Crystal & Space group & System & Functional & Shortest As–Sb bond length, q = -1 [angstrom] & As dopant offset from the lattice site at q = -1 [angstrom] \\
\hline
monoclinic BiSbTe₃ & P2/m & arsenic atom occupying a tellurium lattice site, ordered alloy, 2n site, 1 Sb + 2 Bi nearest neighbours at a mean 3.04 Å & DD-RSH-CAM & 2.74 & 0.05 \\